DFT results

formula; space group; system; measured; functional; result
Ag₆(TeO₆)(O₂); P1̄; -; -; r2SCANh; calculated Eg 1.35 eV
Li2NiW2O8; P-1; -; -; r2SCAN+U, with HSE06's ε∞; max. Gamma-point phonon frequency (incl. LO/TO splitting) 969 cm-1
Mn₂Fe₃In₃; Immm; -; -; DFT-r2SCAN; formation energy 0.15 eV/atom
Cd₂SnSiAs₄; I4̄; -; -; r2SCAN+rVV10; lattice thermal conductivity along the most conductive direction at 300 K (BTE, r2SCAN) 6.13 W/(m K)
Cs₂Mg₃SnP₄; Cm; (010) slab; -; DFT-r2SCAN; surface formation energy 0.53 J m-2
Te2Se; P63mc; -; -; HSE06, with r2SCAN's spin-orbit correction; calculated photodiode Eg 0.49 eV
kyanite (Al₂SiO₅); -; -; density = 3.6 g/cm³ (kyanite, specific gravity); r2SCAN+rVV10; "density ρ 3.69 g/cm3; signed distance to the hull of all other phases (positive above) -12 meV per atom; crystal binding energy relative to isolated atoms 6.58 eV/atom"
Bi₂NiO₆; P4₂/mnm; -; -; r2SCAN+U; "phonon mean free path at 50% cumulative lattice thermal conductivity at 300 K (BTE, r2SCAN+U) 53.0 nm; r2SCAN+U BTE 4ph share of heat-carrying phonon scattering at T = 300 K 7.5 %; Δκ_lat/κ_lat on full isotopic enrichment of every element (r2SCAN+U, 300 K) 0.36 %"
δ-Y₂S₃; -; -; band gap = 2.58 eV (monoclinic); DFT-HSE06; calculated minimum direct band gap 2.38 eV
β-CrAsO₄; -; (110) slab; -; r2SCAN+U; E_vac − E_VBM 7.33 eV
Li₂PtO₂; Immm; -; -; DFT-r2SCAN; lattice thermal conductivity along the most conductive direction at 300 K (BTE, r2SCAN) 26.48 W/(m K)
Th₃PN₃; R3̄; -; -; derived from AMSET without the carriers' screening of phonons (r2SCAN's bands fitted to HSE06's, with spin-orbit coupling), and from the phonons' Boltzmann equation (r2SCAN); dimensionless figure of merit at 600 K, optimized over hole concentration, with the phonon thermal conductivity scaled from 300 K 0.098
KSbP₂Se₆; P2₁; -; -; rev-vdW-DF2; net magnetization 0.00 μB/atom
SrCaCd₄; P6/mmm; -; -; DFT-r2SCAN; "clean-limit coherence length (r2SCAN) 1689 nm; intrinsic London penetration depth calculated with r²SCAN 52 nm; electron–phonon coupling constant times mean square phonon energy 44.3 meV²; r2SCAN logarithmically averaged phonon energy ħω_log 7.2 meV"
Bi₃SbO₇; P1̄; carriers: electrons; -; HSE06 without spin-orbit coupling, over all directions; electron effective mass m* 0.80 m_0
Y2AuSi3; Fmmm; -; -; DFT-r2SCAN; bulk elastic modulus 109 GPa
SrBe₂N₂; I4/mcm; -; -; DFT-r2SCAN; "density ρ 3.75 g/cm3; signed distance to the hull of all other phases (positive above) -122 meV per atom; crystal binding energy relative to isolated atoms 5.02 eV/atom"
Te₂O₅; P2₁; -; -; r2SCAN+rVV10, without spin-orbit coupling, over all directions; electron effective mass m* 1.08 m_0
Ca6ZrO8; Fm-3m; temperature: 300, grain: 20, mass of: O, mass: 79.0; -; Boltzmann equation in r2SCAN, with O's mass set to 79; "κl,avg (300 K, BTE, r2SCAN, mass of one element modified) 5.04 W/(m K); r2SCAN Boltzmann-transport lattice thermal conductivity κl along the best-conducting direction at 300 K after mass substitution on one element 5.04 W/(m K); κ_lat along the lowest-conductivity axis (T = 300 K, BTE, r²SCAN, mass of one atomic species changed) 5.04 W/(m K); ratio of maximum to minimum directional lattice thermal conductivity at 300 K from the Boltzmann transport equation with r2SCAN and an altered atomic mass for one element 1.00; isotopically pure average lattice thermal conductivity at 300 K (r2SCAN, BTE, one element's mass changed) 5.07 W/(m K); mean fractional linewidth ⟨Γ/ω⟩ at T = 300 K from the phonon BTE (r2SCAN, one element assigned a different mass) 1.61 %"
CoAs₂O₆; P3̄1m; -; -; r2SCAN+U; net magnetization 0.00 μB/atom
IrBi₂; P2₁/c; -; -; G0W0@r2SCAN; "G0W0 quasiparticle lifetime of electrons 2 eV above the Fermi level 15.0 fs; λ_IMFP of electrons at an energy of 2 eV (G0W0) 7.3 nm; λ_IMFP of electrons at an energy of 5 eV (G0W0) 1.6 nm; G0W0 hole lifetime at 2 eV 14.9 fs; G0W0 hole inelastic mean free path at 2 eV 3.1 nm"
YInSe₂; R3̄m; start: r²SCAN; -; GW (G0W0@r2SCAN); calculated Eg 1.74 eV
Nd5AlTe4; I4/m; -; -; r2SCAN+rVV10; bulk elastic modulus 60 GPa
Ca₂GaIrO₆; P2₁/c; -; -; Meep, on r2SCAN with the gap of HSE06; "ER of the wire-grid polarizer (WGP) at 365 nm 8.7 dB; WGP transmittance at 365 nm 80 %"
epsilon-In₂S₃; -; -; -; r2SCAN+rVV10; "vertical energy gap from the conduction band edge to the next band up 1.65 eV; closest approach in energy of the top valence band to the next lower band around the VBM 0.08 eV; effective hole mass mh* along the direction of smallest mass 0.94 m_0; maximum eigenvalue of the hole effective-mass tensor 1.05 m_0; absolute VBM offset between spin channels 0.00 eV; energy separation between the highest and second-highest valence bands at the VBM k-point 0.25 eV"
C15 CaRh₂; -; -; -; DFT-r2SCAN; cell volume per atom 17.6 A^3/atom
GaAlSb₂; I4̄2d; temperature: 300; -; r2SCAN+rVV10; c-axis phonon thermal conductivity κph at T = 300 K (Boltzmann transport equation, r²SCAN meta-GGA) 39.77 W/(m K)
YBiO₄; P2/c; -; -; DFT-HSE06; calculated Eg 2.15 eV
CdZnS₂; P4̄m2; -; -; DFT-r2SCAN; "density ρ 4.50 g/cm3; signed distance to the hull of all other phases (positive above) 20 meV per atom; crystal binding energy relative to isolated atoms 2.99 eV/atom"
Au; -; (331) slab; Au (Fm-3m): work function = 5.1 eV (approximate value); DFT-r2SCAN; E_vac − EF 4.98 eV
Zn3MnFe8O16; R3m; -; -; r2SCAN+U; bulk elastic modulus 181 GPa
KNiSbO₄; C2; -; -; r2SCAN+U; "maximum atomic magnetic moment μ_max 1.69 Bohr magnetons; saturation magnetic polarisation Js 0.00 T; energy gain of the FM state over the most stable alternative spin configuration -2 meV per magnetic atom"